Simulation summary

We ran DFT-PBEsol on Na$_2$KAsO$_4$ (I$\bar{4}$2m) and found that its wavenumber of the lowest-lying optical phonon at the Brillouin zone centre (negative if imaginary) is 106.9 cm⁻¹, its orientationally averaged electronic relative permittivity ε$_r$,∞ is 2.618, its directionally averaged long-wavelength refractive index is 1.618 and its optical anisotropy Δn (n$_e$ − n$_o$) is 0.009.

We ran PW91 on Sr$_2$CP$_2$Cl$_2$ (C2/m) and found that its wavenumber of the lowest-lying optical phonon at the Brillouin zone centre (negative if imaginary) is 46.12 cm⁻¹.

When geversite (PtSb$_2$) is calculated with MACE-MPA-0 (machine-learned potential), the wavenumber of the lowest-lying optical phonon at the Brillouin zone centre (negative if imaginary) is 63.89 cm⁻¹.

When Ga$_2$InAs$_2$Sb (I$\bar{4}$m2) is calculated with PET-OMat-S (machine-learned potential), the wavenumber of the lowest-lying optical phonon at the Brillouin zone centre (negative if imaginary) is 54.13 cm⁻¹.

When a nanosheet of MoSSe is calculated with DFT-PBEsol, the wavenumber of the lowest-lying optical phonon at the Brillouin zone centre (negative if imaginary) is 130.7 cm⁻¹.

We ran PET-MAD-S 1.6 (machine-learned potential) on Nb3Mo3C2N4 (P-3m1) and found that its wavenumber of the lowest-lying optical phonon at the Brillouin zone centre (negative if imaginary) is 89.50 cm⁻¹.

We ran PET-OMat-S (machine-learned potential) on Y3C2Br (P-3m1) (-1.5% biaxial strain in the (0001) plane) and found that its wavenumber of the lowest-lying optical phonon at the Brillouin zone centre (negative if imaginary) is 63.62 cm⁻¹.

When Ga$_2$In$_2$AsSb$_3$ (Cm) is calculated with PET-OMat-S+D3(BJ) (machine-learned potential), the wavenumber of the lowest-lying optical phonon at the Brillouin zone centre (negative if imaginary) is 32.34 cm⁻¹.

We ran DFT-PBE on Al$_3$PAs$_2$ (Imm2) (-1% uniaxial strain along [100]) and found that its wavenumber of the lowest-lying optical phonon at the Brillouin zone centre (negative if imaginary) is 94.80 cm⁻¹ and its orientationally averaged electronic relative permittivity ε$_r$,∞ is 9.039.

When Mn2ZrTiO6 (R3) is calculated with SevenNet-0 (machine-learned potential) (remark: not the ground state), the wavenumber of the lowest-lying optical phonon at the Brillouin zone centre (negative if imaginary) is 107.1 cm⁻¹.

When Zr$_3$HfO$_8$ (C222) is calculated with DFT-PBEsol, the wavenumber of the lowest-lying optical phonon at the Brillouin zone centre (negative if imaginary) is 114.3 cm⁻¹, the orientationally averaged electronic relative permittivity ε$_r$,∞ is 4.404 and the directionally averaged long-wavelength refractive index is 2.099.

We ran Stillinger-Weber (force field) on Cd4Te3Se (P-43m) (+3% biaxial strain in the (111) plane) and found that its wavenumber of the lowest-lying optical phonon at the Brillouin zone centre (negative if imaginary) is 75.00 cm⁻¹.

We ran MACE-MPA-0 (machine-learned potential) on Al$_3$GaCdZnO$_8$ (R3m) (-0.75% biaxial strain in the (0001) plane) and found that its wavenumber of the lowest-lying optical phonon at the Brillouin zone centre (negative if imaginary) is 146.6 cm⁻¹.

When Ba2ZrTiO6 (P4mm) is calculated with DFT-PBE, the wavenumber of the lowest-lying optical phonon at the Brillouin zone centre (negative if imaginary) is 82.29 cm⁻¹, the orientationally averaged electronic relative permittivity ε$_r$,∞ is 5.250, the directionally averaged long-wavelength refractive index is 2.291 and the optical anisotropy Δn (n$_e$ − n$_o$) is -0.100.

We ran DFT-PBE on rhombohedral KAsF$_6$ (+1.5% uniaxial strain along [11-20]) and found that its wavenumber of the lowest-lying optical phonon at the Brillouin zone centre (negative if imaginary) is 28.65 cm⁻¹, its orientationally averaged electronic relative permittivity ε$_r$,∞ is 1.944 and its directionally averaged long-wavelength refractive index is 1.394.

We ran DFT-PBE on ScInN$_2$ (P3m1) and found that its wavenumber of the lowest-lying optical phonon at the Brillouin zone centre (negative if imaginary) is 120.1 cm⁻¹.